DFT results

GaN (wurtzite), Sc content 33.3% of cation sites, (0001) film, 0% biaxial strain, one Ga$_{32}$Sc$_{16}$N$_{48}$ SQS, lowest-barrier unconstrained switching path found, 48 f.u.
functional: HSE06 on r2SCAN+rVV10 geometries
remark: not checked against measurements
activation barrier for ferroelectric switching: 81.8 meV per formula unit

the (20-23)[1-210] symmetric tilt grain boundary in hcp Hf
functional: r2SCAN
remark: not checked against measurements
W$_{sep}$: 3.27 J/m²

L21 SnTiNi$_{2}$, crystal structure from r2SCAN
functional: HSE06 + Boltzmann transport with a constant mean free path
remark: the same calculation in r2SCAN missed its lab check; the lattice has imaginary phonons at 295 K in one or more functionals
normal Hall coefficient at 295 K (low field, negative for n-type conduction): 3.48 ×10⁻¹⁰ m³/C

bare Ru(0001), reaction HfCp(OMe)3 → Hf(C5H5)(OMe)2* + OMe* (HfCp(OMe)3 = (cyclopentadienyl)trimethoxohafnium) at a full inhibitor layer of acetic acid (bound by AcOH → C2H3O2* + ½ H2; 7.6 per nm²), less one molecule per cell,, 1.57 nm² cell
functional: r2SCAN+rVV10
remark: not checked against measurements; an unconfirmed saddle; the inhibitors move aside, over an unknown barrier
apparent barrier (transition state vs. separated reactants): 0.92 eV
ΔE‡ (from the adsorbed state): 1.80 eV
E$_{TS}$(inhibited) − E$_{TS}$(uninhibited), each at its best site: 3.37 eV

SrTiO$_{3}$-based perovskite alloy with 1 Nb on the Ti sublattice and 1 N on the O sublattice per 4 formula units, lowest-energy configuration found, zero stress, space group P4
functional: DD-PBE0 on r2SCAN+rVV10 geometries
remark: not checked against measurements
theoretical band gap: 3.1 eV

α-cristobalite SiO$_{2}$(101) with 4.9 ≡Si-OH per nm² (one OH per surface Si bearing it), etch step (*O)2(*S)SiF + HF(g) → (*O)(*S)SiF2 + *OH (HF breaking the Si-O back bond; S in place of one of the site's O neighbours), 1.63 nm² slab cell
functional: ωB97M-V//r2SCAN+rVV10 with a CCSD(T) cluster correction
remark: r2SCAN+rVV10 missed its lab check on barriers
ΔE‡ relative to the adsorbed state: 1.79 eV
energy of the transition state relative to the isolated reactants: 1.16 eV
reverse barrier: 0.99 eV

silicon-I, B–vacancy defect pair (B$_{Si}$–V$_{Si}$), M$_{tot}$ = 0 μ_B at q = +1, M$_{tot}$ = 1 μ_B at q = 0
functional: HISS
remark: this method missed its lab check
(+/0) CTL above the VBM: 0.37 eV
(+/0) CTL below the CBM: 1.05 eV

hydroxylated (-111) surface of monoclinic ZrO$_{2}$, with 4.5 bridging OH groups per nm², reaction Ru(tmm)(CO)3 → RuC7H6O3* (in which its C bonds to the surface's O; Ru(tmm)(CO)3 = tricarbonyl(trimethylenemethane)ruthenium), 1.33 nm² supercell, gas pressure 10 Pa
functional: transition-state theory on rev-vdW-DF2//r2SCAN+rVV10
remark: this method missed its lab check on sticking probabilities; with estimated vibrations
log10 of the surface reaction rate constant relative to the adsorbed state, k in s⁻¹, T = 250 °C: 5.5

AlH3(N(CH3)3) adsorbed on Al-terminated RuAl(100) precovered with 22.3 Ru per nm², slab cell with a surface area of 1.07 nm²
functional: r2SCAN+rVV10//rev-vdW-DF2
remark: the same calculation in rev-vdW-DF2 missed its lab check on clean surfaces; a bond is so stretched that an adsorbate may be little more than its pieces; the program warned about an electronic state; a pose with a barely broken bond is lower; an adsorbed state may be short-lived; it may split as it lands; the layer is metastable
surface binding energy of the adsorbate, E$_{b}$ (negative if bound): -6.05 eV
adsorption energy difference from the bare surface (positive if weaker): -3.72 eV

AlN (wurtzite), La content 16.7% of cation sites, (0001) film, +3% biaxial strain, one Al$_{40}$La$_{8}$N$_{48}$ SQS, lowest-barrier unconstrained switching path found, 48 f.u.
functional: LDA
remark: not checked against measurements
activation barrier for ferroelectric switching: 40.0 meV per formula unit

gaseous SiH2(NHMe2), name: (dimethylamine)dihydridosilicon
functional: PBE0-D3(BJ)//ωB97X-D3(BJ)
remark: not checked against measurements
first vertical ionization energy: 7.23 eV
adiabatic IP: 6.62 eV

β-Si3N4(0001) with 6.0 OH and 6.0 NH per nm², carrying the product of O-H* + Ru(tmm)(CO)3 → O-Ru(CO)3(tmm·H)*, reaction Ru(CO)3(tmm·H)* + H2 → RuH(CO)3(tmm·H)* + H* (with that H on an atom that held the fragment), 1.50 nm² supercell, gas pressure 10 Pa
functional: transition-state theory on optB88-vdW//r2SCAN+rVV10
remark: not checked against measurements; the product can fall back, so it assumes a further step that takes 1 s; the slab has a lower form; with estimated vibrations
log10(r$_{net}$ / s⁻¹) per site at 150 °C, competing reactions neglected: -10.7
log10(r$_{net}$ / s⁻¹) per site at 250 °C, competing reactions neglected: -10.3
log10(r$_{net}$ / s⁻¹) per site at 350 °C, competing reactions neglected: -10.0
log10(r$_{net}$ / s⁻¹) per site at 450 °C, competing reactions neglected: -9.8